{"compound": "a-InGaZnO (In:Ga:Zn = 5:1:3)", "system": "O atom (bonded to 3 In and 1 Zn at 2.00 to 2.32 Å), quenched, defect-free, sample ID 6", "method": "HSE06 on r2SCAN geometries", "remark": "such values missed their lab check; a learned potential made the glass", "¹⁷O quadrupole coupling constant (C_Q) [MHz]": 2.05}
{"compound": "atomically adsorbed chlorine on Co-covered CoSi2(111) (Si-terminated, initial Co coverage 5.4 per nm²)", "system": "in-plane cell area 1.12 nm²", "method": "rev-vdW-DF2", "net adsorbate charge (Bader partitioning of the electron density) [e]": -0.51, "adsorption-induced work function shift Δφ [eV]": 0.25, "upper end of the adsorbate's harmonic vibrational spectrum [cm-1]": 198}
{"compound": "CH3CCH2* dissociation to CH2CCH2* and H* on Mo/Si-terminated t-MoSi2(110)", "method": "RPBE//rev-vdW-DF2", "forward activation barrier from the adsorbed reactant [eV]": 0.29}
{"compound": "Mo-site As in free-standing 2H-MoS2 single layer", "method": "hybrid DFT (HSE06)", "remark": "such values missed their lab check", "(2−/−) thermodynamic transition level above the valence band edge [eV]": 2.68, "(2−/−) thermodynamic transition level below the conduction band edge [eV]": -0.46, "(-1/-2) charge transition level relative to the vacuum level [eV]": -3.69}
{"compound": "interstitial C near the interface of nitrided SiO2 on the polar faces of 4H-SiC", "system": "1.8 Å into the amorphous SiO2 from interface 1, the Si face, (0001), of 4H-SiC against nitrided SiO2, bonded to 1 C + 1 H at charge +2, bonded to 1 C + 2 Si at charge -2", "method": "hybrid DFT (HSE06)", "remark": "one site in one model; one charge is only metastable; the defect moves or rebonds away from this site; this method missed its lab check", "trap energy ET − EV for the 0/-1 transition, with EV of 4H-SiC [eV]": 3.24, "E_CBM − ε(0/-1) in 4H-SiC [eV]": -0.10, "thermodynamic charge-state transition energy (0/-1) measured from the valence band top of amorphous SiO2 [eV]": 5.78, "E_CBM(a-SiO2) − ε(0/-1) [eV]": 1.69}
{"compound": "HfO2/SiO2/Si(001)", "system": "Hf atom (bonded to 4 O at 1.88 to 2.09 Å; 2.3 Å from the defect's centre; 1.2 Å into the amorphous SiO2 from the SiO2/HfO2 interface nearest the channel's upper face) at an O vacancy (charge +2; 0.1 Å into the amorphous SiO2 from the SiO2/HfO2 interface nearest the channel's upper face) in a stack", "method": "hybrid DFT (HSE06)", "remark": "one small model of the interface; includes a wider rearrangement of the stack", "ground-state intrinsic atomic orbital (IAO) charge on the hafnium atom [e]": 1.71}
{"compound": "bare (101)-oriented anatase TiO2 substrate", "system": "ordered monolayer of the carboxylic acid C7HF5O2 (R-COOH → RCOO* + H*, R = pentafluorophenyl, H* on a surface anion), 2-molecule cell, 2.07 molecules/nm²", "method": "BEEF-vdW on rev-vdW-DF2 geometries", "remark": "not checked against measurements", "reaction energy per molecule relative to the uncoated surface and gas-phase molecules (negative = favorable) [eV]": -1.21}
{"compound": "polar orthorhombic (Pca21) ZrO2 with Ge on 3.12% of the cation sites and Ce on 3.12% of the cation sites", "system": "stress-free, one SQS (Zr30GeCeO64), homogeneous switching, polar layers become spacers and spacers become polar", "method": "DFT-PBEsol", "remark": "the same calculation in r2SCAN+rVV10 missed its lab check; real films switch at far lower fields", "homogeneous-switching coercive field from the path's steepest slope, forward [MV/cm]": 8.0, "ideal coercive field from the steepest point of the switching energy profile, backward [MV/cm]": 6.8}
{"compound": "wurtzite GaN", "system": "point defect Co_Ga, charge +1, spin 5/2, about C3v symmetry, nucleus: Ga with 4 N at 1.93 to 1.98 Å, 3.2 Å from the atom with the most spin, mean of 6 alike", "method": "hybrid DFT (HSE06)", "remark": "the isotropic part lacks core polarization", "A_iso(⁶⁹Ga) [MHz]": -3.34, "⁶⁹Ga anisotropic hyperfine parameter b (A∥ = a + 2b) [MHz]": 1.48}
{"compound": "a-InGaZnO (In:Ga:Zn = 3:2:1)", "system": "O atom (neighbours In at 2.09 Å (which has 5 O), In at 2.10 Å (5 O), In at 2.14 Å (6 O); 2.57 Å from the defect) at interstitial H (charge -1; as H on metal; nearest metals In at 1.8 Å, In at 2.2 Å, Ga at 3.0 Å, Zn at 3.6 Å and In at 3.7 Å)", "method": "DFT (r2SCAN)", "remark": "not checked against measurements; a learned potential made the glass; usually not the lowest form at this charge; includes a lasting rearrangement of the glass; without the cell's charged background, about 0.2 eV higher per unit of positive charge; with the core hole its sign may differ", "initial-state O 1s core-level binding energy shift relative to the O average in the defect-free film [eV]": -0.60, "O 1s binding energy shift without final-state effects, relative to the same atom in the absence of the defect [eV]": -0.56}
{"compound": "Ni grain-boundary diffusion in fcc Rh along the Σ5 (310)[001] symmetric tilt boundary", "method": "RPBE", "remark": "the same calculation in r2SCAN missed its lab check; may depend on the cell's width", "Ni interstitial(cy) migration barrier along [1-30] [eV]": 0.98}
{"compound": "a-InGaZnO (In:Ga:Zn = 1:2:1)", "system": "O atom (bonded to 1 Ga and 3 Zn at 1.87 to 2.06 Å), quenched, defect-free, sample ID 7", "method": "DFT (r2SCAN)", "remark": "such values missed their lab check; a learned potential made the glass", "¹⁷O quadrupole coupling constant (C_Q) [MHz]": -2.77, "η (EFG)": 0.54}
{"compound": "a shorted capacitor of wurtzite Al0.67Sc0.33N (0001) between Ru(0001) electrodes", "system": "8 cation planes thick, ordered alloy with zigzag chains of the rarer cation, hcp Ru strained to fit the film, abrupt single-domain model, with 1/3 N added for each outermost cation at its top interface, polarized toward the top interface, at the interface that the polarization points toward", "method": "r2SCAN+rVV10", "remark": "not checked against measurements", "areal density of N(film)–Ru(electrode) contacts [per nm²]": 10.9, "shortest N(film)–Ru(electrode) distance [Å]": 1.95, "average N–Ru contact length (N in the film, Ru in the electrode) [Å]": 1.98, "areal density of Al(film)–Ru(electrode) contacts [per nm²]": 8.4, "shortest Al(film)–Ru(electrode) distance [Å]": 2.79, "average Al–Ru contact length (Al in the film, Ru in the electrode) [Å]": 3.02}
{"compound": "a-InGaZnO (In:Ga:Zn = 1:4:1)", "system": "O atom (bonded to 3 In; 3.13 Å from the defect) at interstitial H (charge +1; as a hydroxyl; nearest metals Zn at 2.4 Å, In at 2.7 Å, In at 2.8 Å, Zn at 2.9 Å and Ga at 3.2 Å)", "method": "HSE06 on r2SCAN geometries", "remark": "such values missed their lab check; a learned potential made the glass; the sign means little, as η is near 1", "¹⁷O quadrupole coupling constant (C_Q) [MHz]": 3.66}
{"compound": "beta-Ga2O3", "system": "C_O-S_O pair, charge 0, on the O site with 3 Ga at 1.84 to 1.94 Å, atom: C with 1 S at 1.78 Å and 3 Ga at 1.93 to 1.98 Å, part of the defect", "method": "r2SCAN ΔSCF", "remark": "such values missed their lab check", "initial-state term of ΔEB(C 1s) (reference: interstitial C, defect charge +4) [eV]": -7.96}
{"compound": "zinc-blende GaAs", "space_group": "F-43m", "system": "Ta on Ga's site, net spin 1 μB at charge +1 and 2 μB at charge 0", "method": "HISS", "remark": "such barriers missed their lab check, and real ones can be far lower", "height of the crossing point above the initial-state minimum in the configuration coordinate diagram, electron capture at q = +1 [eV]": 2.33, "Marcus barrier for electron capture in charge state +1 [eV]": 2.27, "hole capture barrier Eb (classical, CCD, initial charge state q = 0) [eV]": 0.67, "hole capture barrier from Marcus theory (initial charge state 0) [eV]": 0.63}
{"compound": "wurtzite ZnO", "system": "point defect S_i, lowest-energy state along the hop path", "method": "hybrid DFT (HSE06)", "remark": "a rival form or path lies close; not checked against measurements", "lowest eigenvalue of the elastic dipole tensor in charge state +2, with the Fermi level at the VBM (positive for lattice expansion) [eV]": 22.3, "middle eigenvalue of the elastic dipole tensor, charge state +2, EF at the valence band maximum (positive for lattice expansion) [eV]": 25.8, "P_max(q = +2, EF = E_VBM), largest eigenvalue of the elastic dipole tensor (positive = expansion) [eV]": 31.1}
{"compound": "homogeneous gas reaction in which NbF5 and In(CH3)3 swap ligands to yield Nb(CH3)F4 and In(CH3)2F", "method": "ωB97X-D3(BJ)", "length of the newly formed Nb–C bond in the first product [Å]": 2.12, "Mayer bond order of the first product's new niobium–carbon bond": 1.11, "q_Hirshfeld(Nb) in product 1 [e]": 1.06, "In-F bond length in the second product (bond formed by the reaction) [Å]": 1.98, "Mayer bond order of the new In-F bond in the second product": 0.78, "charge on the indium centre in the second product by Hirshfeld partitioning [e]": 0.68}
{"compound": "F-terminated α-Al2O3(0001) (10.2 F/nm²)", "system": "ligand transfer F* + SiCl3(CH3) → Cl* + SiFCl2(CH3), which hands Cl to a top Al atom (originally bonded to 2 O and 2 F), surface area of 1.37 nm² per cell", "method": "HSE06-D3(BJ)//r2SCAN+rVV10", "remark": "r2SCAN+rVV10 missed its lab check on barriers; the barrier may be largely the molecule's release from another site; the starting site has a lower form", "intrinsic activation energy (relative to the adsorbed reactant) [eV]": 0.57, "relative energy of the transition state, with the separated reactants as zero [eV]": 0.01, "Ea,rev (from the adsorbed products) [eV]": 0.59}
{"compound": "a Si dangling bond (backed by two O and one Si) near the interface of SiO2 on Si(001) (model 2)", "system": "0.9 Å into the amorphous SiO2 from interface 1, total charge 0, reaction: Si-H + H2S → Si-SH + H2", "method": "r2SCAN+rVV10", "remark": "one path at one site in one model; not checked against measurements", "Ea (forward) [eV]": 1.66, "reverse barrier [eV]": 1.31, "reaction energy, ΔE [eV]": 0.36}
{"compound": "the reaction MoCp2* + O* → Mo(Cp)* + cyclo[CH(O)CHCHCHCH]* on Mo(321)", "method": "harmonic transition-state theory on RPBE//rev-vdW-DF2", "remark": "an adsorbate's ring lies on the surface, and has nearly left its metal; the barrier may be far too high, as the path may not begin at the reactant's lowest pose; only an estimate, as no saddle converged", "log10 of the forward rate constant in s⁻¹ at 200 °C, per site at unit coverages": -15.9, "log10 of the forward rate constant in s⁻¹ at 300 °C, per site at unit coverages": -10.7, "log10 of the forward rate constant in s⁻¹ at 400 °C, per site at unit coverages": -7.0}
{"compound": "single Al adatom at a type-A step edge (square microfacet) of Ag(111)", "method": "transition-state theory on RPBE with r2SCAN+rVV10's prefactor", "remark": "the same calculation in r2SCAN+rVV10 missed its lab check on barriers; the adatom is metastable, as it's lower once it enters or rearranges the surface; the prefactor is assumed, and may be tenfold off; only a scale, as the barrier is under 3 kT", "exchange-mediated step-descent rate per path, 25 °C [s⁻¹]": 2.7e+12, "exchange-mediated step-descent rate per path, 100 °C [s⁻¹]": 2.7e+12, "exchange-mediated step-descent rate per path, 250 °C [s⁻¹]": 2.7e+12, "exchange-mediated step-descent rate per path, 400 °C [s⁻¹]": 2.7e+12}
{"compound": "a-GaZnO (Ga:Zn = 2:1)", "system": "O atom (bonded to 3 Ga and 1 Zn; to 3 Ga without the defect; 2.61 Å from the defect) at interstitial H (charge -1; as a hydroxyl; nearest metals Ga at 2.4 Å, Zn at 2.7 Å, Ga at 2.8 Å, Ga at 3.0 Å and Ga at 3.0 Å)", "method": "DFT (r2SCAN)", "remark": "such values missed their lab check; a learned potential made the glass; metals trap two of the electrons", "¹⁷O quadrupole coupling constant (C_Q) [MHz]": 1.16, "η (EFG)": 0.82}
{"compound": "lone Cu adatom at a step of Ni(100) whose edge runs along a close-packed row", "method": "r2SCAN+rVV10", "remark": "this method missed its lab check on metal adatoms", "Ead at the lower side of the step edge (isolated-atom reference, negative = stable) [eV]": -4.065}
{"compound": "reaction Ir(EtCp)(CO)2* → Ir(cyclo[C(CHCH3)CHCHCHCH])(CO)2* + H* on Ir(111) precovered with 5.6 NH per nm²", "system": "in-plane cell area 1.61 nm²", "method": "harmonic transition-state theory on RPBE//rev-vdW-DF2", "remark": "the layer rearranges into a higher form than its reference, and a lower one may exist; an adsorbate's ring lies on the surface, and has nearly left its metal; the layer has a lower arrangement that the search missed; the search may have missed a lower arrangement of the layer; may be too fast, as any rise to the separated fragments isn't counted", "log10 kf(200 °C) in s⁻¹": 5.0, "log10 kf(300 °C) in s⁻¹": 6.4, "log10 kf(400 °C) in s⁻¹": 7.4}
{"compound": "O interstitial near the amorphous ZrO2/amorphous Al2O3 interface", "system": "3.2 Å from interface 2 in a-ZrO2, bonded to 2 O for q = +2 and to 3 Zr for q = -2", "method": "HISS", "remark": "one site in one model; shallow levels aren't counted; its depth differs with its charge", "q(EF = E_VBM), a-ZrO2 [e]": 2, "stable defect charge for the Fermi level at the bottom of the conduction band of amorphous ZrO2 [e]": -2}
{"compound": "ordered Hf0.5Zr0.5O2", "space_group": "Pc", "system": "Si_Hf-Vac_O pair, polar orthorhombic, layer-by-layer Hf/Zr ordering on (001), defect charge -1, total spin 1/2, O site (nearest neighbors: 2 Hf + 1 Zr, avg. 2.11 Å), defect point group ≈ C1", "method": "r2SCAN on HSE06 geometries", "summed spin population Σρ(Hf) [electrons]": 0.08, "summed spin population Σρ(O) [electrons]": 0.30, "summed spin population Σρ(Si) [electrons]": 0.46, "summed spin population Σρ(Zr) [electrons]": 0.15}
{"compound": "a-InGaZnO (In:Ga:Zn = 1:1:2)", "system": "O atom (bonded to 1 Ga and 2 Zn; to 1 Ga and 3 Zn without the defect; 2.98 Å from the defect) at interstitial H (charge +1; as a hydroxyl; nearest metals Zn at 2.4 Å, Zn at 2.6 Å, Zn at 2.8 Å, Ga at 2.9 Å and In at 3.0 Å)", "method": "HSE06 on r2SCAN geometries", "remark": "such values missed their lab check; a learned potential made the glass; includes a lasting rearrangement of the glass", "¹⁷O quadrupole coupling constant (C_Q) [MHz]": 5.60}
{"compound": "sublimation 1/4 Mg4(OiPr)4(Me)4(s) → MgC4H10O(g)", "system": "molecular solid, space group: P2/c, formula units per primitive cell: 2", "method": "PBE0-D4//rev-vdW-DF2", "remark": "the same calculation in rev-vdW-DF2 missed its lab check on differences between like compounds", "energy of sublimation in the static-lattice approximation [kJ/mol]": 233.3, "enthalpy change on sublimation at 298 K [kJ/mol]": 228.0}
{"compound": "antipolar Pbca HfO2:Sr (Sr on 6.25% of cation sites, compensating O vacancies on 3.12% of O sites), adjacent cation planes normal to c of the polar phase filled with dopant in turn", "system": "no external stress, supercell composition Hf30Sr2O62", "method": "r2SCAN+rVV10", "mean net Bader charge of Sr [e]": 1.59, "mean net Bader charge of Hf [e]": 2.72, "mean net Bader charge of O [e]": -1.37}
{"compound": "diamond-cubic Ge", "space_group": "Fd-3m", "system": "vacancy of Ge next to interstitial H, at the measured lattice, charge 0, spin 1/2, about Cs symmetry, nucleus: Ge with 4 Ge at 2.45 to 2.48 Å, 2.48 Å from the atom with the most spin, mean of 2 alike", "method": "r2SCAN on HSE06 geometries", "remark": "probably depends on the cell's size; sensitive to the k-mesh; rough, as it's sensitive to the k-mesh; the isotropic part lacks core polarization", "⁷³Ge Fermi contact hyperfine interaction [MHz]": -7.60, "anisotropic ⁷³Ge hyperfine coupling constant b (A∥ = a + 2b) [MHz]": -2.27}
{"compound": "dissociation of adsorbed SiFCH3 into SiCH3* and F* on Si-terminated Mo5Si3(110)", "method": "optB88-vdW//rev-vdW-DF2", "remark": "the same calculation in rev-vdW-DF2 missed its lab check", "forward activation barrier from the adsorbed reactant [eV]": 0.78}